Calculations on a two-dimensional (2D) nanosheet of Bi2SSeTe with DFT-r2SCAN yield a theoretical E_g^dir of 1.647 eV.

Calculations on trigonal Te [P3221] with DFT-r2SCAN yield an arithmetic mean of the Voigt and Reuss shear moduli of 11.37 GPa, a Hill Young's modulus E_H of 27.70 GPa, an elastic stiffness coefficient c11 of 20.82 GPa, an elastic stiffness coefficient c12 of 5.43 GPa and an elastic stiffness coefficient c13 of 16.80 GPa. Experimentally, it has a shear modulus of 16.7 GPa (polycrystal, 298 K), a Young's modulus of 41 GPa, a C11 of 32.7 GPa (single crystal, 295 K, sound velocity), a C12 of 9.1 GPa (single crystal) and a C13 of 25 GPa (trigonal, adiabatic).

Calculations on HfW2N3 [P-3m1] with revPBE yield a density of electronic states g(E) within roughly 0.2 eV on either side of the Fermi level of 0.413 states/eV per atom.

With PET-OMat-S+D3(BJ) (machine-learned potential), we obtain for ordered Sc0.5In0.5N [R-3m] (biaxial ε_∥ = +1.6%, (0001) plane) an E_strain of 7.554 meV per atom and an average in-plane stress (tensile positive) of 6.256 GPa.